DFT results

| compound | symmetry | system | method | remark | result |
|---|---|---|---|---|---|
| orthorhombic Ni2PtFe | Pmmm | - | SevenNet-l3i5 (machine-learned potential) | without LO-TO splitting | highest Γ-point phonon frequency 221 cm-1 |
| rock-salt AgCl | Fm-3m | (001) surface, 10.9 Å film | r2SCAN meta-GGA | doubtful: it includes the strain energy of another functional's geometry | E_surf 0.18 J/m² |